DFT results

Calculations on P substituting for Sb in SrCu2SnSb2 [P-3m1] (1 in 8) with HSE06 hybrid DFT yield an electronic density of states near the Fermi level (within about 0.4 eV) of 0.100 states/eV per atom.
Calculations on Sr at the Ca position in CaTi2O4 [Cmcm] (substitution level 1/6) with r2SCAN meta-GGA yield a unit cell dimension a of 3.093 Å, a cell parameter along the b axis of 9.715 Å, a unit-cell parameter c of 10.06 Å, an average nearest-neighbor distance at the 6-coordinate dopant site of 2.439 Å and a relative change in volume per atom of 1.081 %.
With HSE06 hybrid DFT, we obtain for TaIrAl [P-62m] an electronic density of states near the Fermi level (within about 0.4 eV) of 0.302 states/eV per atom.
With HSE06 hybrid DFT, we obtain for a neutral In vacancy (next to 4 As) in In4Ga2PAs5 [C2] (36-atom cell, μi = μi(pure element)) (remark: doubtful: it includes the strain energy of another functional's geometry) an E_f of 4.1 eV.
With DFT-LDA, we obtain for Au at the Cu position in CoNiCuAl2 [P3m1] (substitution level 1/6) (remark: doubtful: it includes the strain energy of another functional's geometry) a substitution energy E_sub of -0.4 eV.
Calculations on Ni at the Cu position in Hf4Ir3Cu [Pmm2] (substitution level 1/4) with optB88-vdW (remark: doubtful: it includes the strain energy of another functional's geometry) yield a substitution energy E_sub of -0.6 eV.
With r2SCAN meta-GGA, we obtain for a neutral Li vacancy in hexagonal lithium potassium sulphate (42-atom simulation cell) a total magnetic moment per cell of 1 Bohr magnetons and a maximum spin magnetic moment on a single atom of 0.084 Bohr magnetons.
Calculations on a (001)-oriented surface of AgCu2Al [Pmmn] (14.0 Å thin film) with r2SCAN meta-GGA yield a vacuum work function of 4.3 eV.
With HSE06 hybrid DFT, we obtain for a neutral Ni vacancy in TaRhNi4 [F-43m] (24-atom simulation cell) an electronic density of states near the Fermi level (within about 0.4 eV) of 0.622 states/eV per atom.
With optB88-vdW, we obtain for a neutral Sc-on-Y antisite defect in YSc2Al3N6 [P-3m1] (48-atom cell, μi = μi(pure element)) (remark: doubtful: it includes the strain energy of another functional's geometry) an E_f of -1.3 eV.
With r2SCAN+rVV10, we obtain for a neutral In vacancy (site 1 of 2) in Ag12CuIn3 [P4/mmm] (32-atom simulation cell) an electronic density of states near the Fermi level (within about 0.4 eV) of 0.286 states/eV per atom.
Calculations on MgTeO4 [F-43m] with DFT (PBEsol) yield a photon energy at which the absorption coefficient reaches 10 μm⁻¹ of 3.746 eV, a reflectance (589 nm) of 5.009 %, a n(589 nm) of 1.577, an extinction coefficient k at 589 nm of 0.000, a n(193 nm) of 1.700 and an extinction coefficient k at 193 nm of 0.000.